First-principles data

With PBEsol, we obtain for a nanosheet of ZrNCl (ε_biax = -2.4% in plane) a lowest optical-branch frequency at the BZ center (negative for an imaginary mode) of 62.18 cm^-1.
With MACE-MPA-0+D3(BJ) (machine-learned potential), we obtain for Rb₂Ag₂SiGeO₆ (space group No. 5) a lowest optical-branch frequency at the BZ center (negative for an imaginary mode) of 21.07 cm^-1.
Calculations on BaPd₂P₂ (space group No. 123) with PET-OMat-S (machine-learned potential) yield a lowest optical-branch frequency at the BZ center (negative for an imaginary mode) of 78.63 cm^-1.
Calculations on CuSr2CBr (space group P4/mmm) with PET-OMAD-S (machine-learned potential) yield a lowest optical-branch frequency at the BZ center (negative for an imaginary mode) of 20.58 cm^-1.
Calculations on MgCdNF (space group No. 156) (-1.5% equibiaxial strain in (0001)) with PET-OMat-S (machine-learned potential) yield a lowest optical-branch frequency at the BZ center (negative for an imaginary mode) of 66.53 cm^-1.
With SevenNet-0 (machine-learned potential), we obtain for Pb₂Hg₂SeSTe₂ (space group No. 25) a lowest optical-branch frequency at the BZ center (negative for an imaginary mode) of 10.35 cm^-1.
Calculations on TiO₂ (space group No. 180) (constrained to the GeO₂ lattice) with PBE yield a lowest optical-branch frequency at the BZ center (negative for an imaginary mode) of -189.6 cm^-1.
Calculations on trigonal Te (space group P3121) (-1.2% uniaxial strain along [1-100]) with LDA yield a lowest optical-branch frequency at the BZ center (negative for an imaginary mode) of 78.00 cm^-1.